Si₂CGe in Cmm2, orthorhombic; optB88-vdW; electronic DOS in a window of about ±0.4 eV centered on the Fermi energy: 0.051 states/eV per atom